Simulation summary

formula	space group	case	method	CBM depth below vacuum [eV]
ScAlO3	-	(010) film, about 8 Å thick (on the ordered crystal's own axes), with Y for the outermost Sc	SOGGA	1.49
YSO(110) slab	Cmce	10.2 Å thick film	HISS+SOC	1.79
TlNa₂PO₄(100) slab	I4̄2m	5.6 Å thick film	PBEsol+D3(BJ)	2.03
Al₂TaTiC₄(010) slab	C2/m	6.2 Å thick film	DFT-LDA	5.20